| compound | case | theory | remark | E$_{ads}$ (negative for stable adsorption) [eV] |
|---|---|---|---|---|
| Ta(NMe2)5 adsorbed on amorphous SiO2 with 4.1 OH per nm² | coverage 0.69 per nm², intact | rev-vdW-DF2//r2SCAN+rVV10 | the same calculation in r2SCAN+rVV10 missed its lab check; one small patch, and a learned potential made the glass; the surface is metastable, as it has a lower form; at best metastable, as a reacted form is lower in r2SCAN+rVV10 | -1.05 |